cubic NbS₂ (space group #205), at 8 GPa
functional: PET-OMat-S (machine-learned potential)
remark: doubtful: it includes the strain energy of another functional's geometry
enthalpy relative to the trigonal prismatic (2H) structure: 382.4 meV/atom